Calculated properties

r2SCAN+U, with HSE06's ε∞ gives manganese metasilicate clinopyroxene a static dielectric constant κ of 8. In the lab, MnSiO3 (rhodonite, P-1) shows a static permittivity of 7.1.
HSE06 gives zinc disulfide (ZnS2) (Pa-3) a static dielectric constant κ of 16.
HSE06 gives ZrNbO3N (P2_1) a static dielectric constant κ of 22.
r2SCANh gives ScAl7P8 (P-4m2) a static dielectric constant κ of 10.
r2SCAN gives Sr18NiTi6Ge2O36 (Fmmm) a static dielectric constant κ of 29.
r2SCANh predicts that Sn3GeS4 (R3) has a static dielectric constant κ of 23.
r2SCAN gives Sc2Si4O11 (P-1) a static dielectric constant κ of 9.
r2SCAN gives metaboric acid (HBO2) (P1) a static dielectric constant κ of 6. In the lab, HBO2 (HBO2-II, P21/c) shows a static permittivity of 4.21 (ceramic, 94.7% dense, cold sintered, microwave frequency).
r2SCAN gives gallium vanadate (GaVO4) (P2/c) a static dielectric constant κ of 7.
r2SCANh predicts that In2AlN3 (Cc) has a static dielectric constant κ of 10.
HSEsol gives zinc tantalate (ZnTa2O6) (R3) a static dielectric constant κ of 49. Measurements on ZnTa2O6 (Pbcn) find a static permittivity of 38 (ceramic, 298 K).
PBEsol gives Ca7Si16O39 (R3) a static dielectric constant κ of 5.
r2SCAN predicts that pyrochlore yttrium hafnate has a static dielectric constant κ of 36.
r2SCAN gives HfZr7O16 (I-4m2) a static dielectric constant κ of 60.
HSE06 gives Pb4Zr3TiO12 (R3m) a static dielectric constant κ of 116. As measured, PbZr0.75Ti0.25O3 (alloy) has a static permittivity of 380 (ceramic, doped with 1 mol% Nb2O5).
r2SCAN+U predicts that V2W2O11 (P-1) has a static dielectric constant κ of 75.
r2SCAN+U, with HSE06's ε∞ predicts that Ni2SiO4 (Fd-3m) has a static dielectric constant κ of 8. Experiment gives Ni2SiO4 (olivine, Pnma) a static permittivity of 7.04 (ceramic, microwave frequency, 95.7% dense, Hakki-Coleman resonator).
r2SCANh predicts that BeW3O7 (P6_3) has a static dielectric constant κ of 13.
r2SCAN gives wurtzite lithium bromide a static dielectric constant κ of 5. Experimentally, LiBr (Fm-3m) has a static permittivity of 13.25.
HSE06+D3 predicts that MoTe2 (R3m) has a static dielectric constant κ of 18. Experiment gives MoTe2 (2H, P63/mmc) a static permittivity of 22.3 (in the basal plane, infrared reflectivity).
B3LYP gives LiMg2BTe4 (I-42m) a static dielectric constant κ of 8.
r2SCAN+rVV10 predicts that Ge3SiS8 (P21/m) (remark: relaxed again to a c axis 7% longer than its try's) has a static dielectric constant κ of 6.
r2SCAN+U, with HSE06's ε∞ predicts that Na2CuZrO4 (C2/m) has a static dielectric constant κ of 15.
r2SCAN+U predicts that Ta9VO25 (I-4) has a static dielectric constant κ of 42.